Computed values

- C [#141], substitutional P atom, 1-in-32 doping, with -1% equibiaxial strain parallel to (001): RPBE (remark: doubtful: it includes the strain energy of another functional's geometry) substitution energy 7.00 eV
- MoVSSe₃ [#156], neutral Se vacancy defect (site 3 of 3), supercell of 24 atoms: DFT (LDA) density of states within about 0.4 eV of the Fermi level 0.425 states/eV per atom, spin polarisation near the Fermi level -15.28 %, net spin moment of the cell 2.647 μB, largest spin moment on one atom 0.688 μB
- NiClI [#160], two-dimensional crystal, 1-layer-thick film: hybrid DFT (HSE06) largest spin moment on one atom 1.555 μB
- TaNbW2C4 [P3m1]: DFT-PBEsol density of states within about 0.4 eV of the Fermi level 0.355 states/eV per atom